1. gas-phase dissociative electron attachment e⁻ + HfCp(OH)2 → HfCp(OH) + OH⁻: B2GP-PLYP-D3(BJ)//ωB97X-D3(BJ) (remark: not checked against measurements) thermochemical threshold E_th(0 K) 3.85 eV
2. electron-impact cracking of FSO3H gas to SO2F⁺ + OH + 2e⁻, parent molecule: fluorosulfonic acid: B2GP-PLYP-D3(BJ)//ωB97X-D3(BJ) (remark: not checked against measurements) thermochemical threshold E_th(0 K) 14.42 eV
3. the gas-phase dissociative electron attachment e⁻ + CaO → Ca + O⁻: ωB97M-V//ωB97X-D3(BJ) (remark: not checked against measurements) thermochemical threshold E_th(0 K) 2.40 eV
4. the gas-phase dissociative ionization e⁻ + Fe(CO) → Fe + CO⁺ + 2 e⁻: ωB97M-V//ωB97X-D3(BJ) (remark: not checked against measurements; a ground state's spin is unsure; the neutral has a lower form) thermochemical threshold E_th(0 K) 14.12 eV
5. gas-phase dissociative ionization e⁻ + BMe2(CH2tBu) → BMe(CH2tBu) + CH3⁺ + 2 e⁻: PBE0-D3(BJ)//ωB97X-D3(BJ) (remark: not checked against measurements) thermochemical threshold E_th(0 K) 14.15 eV
6. gas-phase dissociative ionization e⁻ + SiH(OEt) → Si(OEt) + H⁺ + 2 e⁻: CCSD(T)//ωB97X-D3(BJ) (remark: not checked against measurements) thermochemical threshold E_th(0 K) 16.78 eV
7. fragmentation of an isolated GeH3(NiPr2) molecule into GeH3⁻ and NiPr2 upon electron attachment: B2GP-PLYP-D3(BJ)//ωB97X-D3(BJ) (remark: not checked against measurements) thermochemical threshold E_th(0 K) 1.48 eV
8. gas-phase electron–GeHFCl2 collision process yielding the GeHFCl⁺ fragment ion, a neutral Cl atom and 2 free electrons: PBE0-D3(BJ)//ωB97X-D3(BJ) (remark: not checked against measurements) thermochemical threshold E_th(0 K) 12.54 eV